compound; space group; case; method; remark; E_f [eV atom⁻¹]; measured
Bi2Ga2Al2Se9; Pbam; -; DFT-PBEsol; -; -0.45; -
cubic ordered GaSb0.25P0.75; P-43m; -; PET-MAD-S 1.6 (machine-learned potential); -; -0.38; -
orthorhombic Mn8Y2HoGe6; Fmmm; -; DFT-PBE; -; -0.28; -
tetragonal Sn2LaNaS6; P4/mmm; -; WC; -; -0.87; -
tetragonal RuTiSr2O6; I4/m; -; optB88-vdW; doubtful: it includes the strain energy of another functional's geometry; -2.94; -
hexagonal VTa2N3; P-62m; -; MS2; doubtful: it includes the strain energy of another functional's geometry; -1.15; -
hexagonal FeVB; P-62m; -; DFT-PBEsol; -; -0.64; -
In2NiSn; Fm-3m; -; DFT-PBEsol; -; 0.29; -
cubic CoCrRuSi; F-43m; -; DFT-PBEsol; -; -0.33; -
orthorhombic PbCu2P2Cl2; Fmm2; -; PET-OMAD-S (machine-learned potential); doubtful: it includes the strain energy of another functional's geometry; -0.23; -
orthorhombic CaSr3HF7; Amm2; -; DFT-PBEsol; -; -3.51; -
CuSn5O6; P4mm; -; DFT (LDA); doubtful: it includes the strain energy of another functional's geometry; -1.37; -
paraelectric lithium tantalate; -; -; DFT (LDA); doubtful: it includes the strain energy of another functional's geometry; -3.09; LiTaO3 (hexagonal, R3c): formation enthalpy -1419.2 kJ/mol (298 K)
orthorhombic TaRuPb2O6; Pmm2; -; LAK; doubtful: it includes the strain energy of another functional's geometry; -1.95; -
orthorhombic Au3InSe2; Pmma; -; PBEsol+D3(BJ); doubtful: it includes the strain energy of another functional's geometry; 0.22; -
CdSnAs2; R3m; -; DFT-PBEsol; -; -0.03; CdSnAs2 (I-42d): formation enthalpy -60.7 kJ/mol
orthorhombic stannane (SnH4); Cmcm; -; DFT (LDA); -; 0.07; -
rhombohedral PbMgRh2Li4; R3m; -; MACE-MPA-0 (machine-learned potential); -; -0.28; -
HfMoSe2Te2; -; sheet; SevenNet-l3i5 (machine-learned potential); -; -0.65; -
hexagonal SnGaFe6; P-6m2; -; DFT-r2SCAN; doubtful: it includes the strain energy of another functional's geometry; 0.04; -
tungsten ditelluride (WTe2); -; two-dimensional (2D) nanosheet; PET-OMAD-S (machine-learned potential); -; -0.06; -
wurtzite GaSb; P63mc; started as wurtzite; DFT-PBE; -; -0.15; GaSb (F-43m): formation enthalpy -41.8 kJ/mol (298 K)
monoclinic Co2PtPdO4; P2/m; -; DFT-PBE; -; -0.86; -
monoclinic germanium dioxide (GeO2); C2/c; -; DFT (LDA); doubtful: it includes the strain energy of another functional's geometry; -1.87; GeO2 (phase not stated): formation enthalpy -580 kJ/mol (298 K)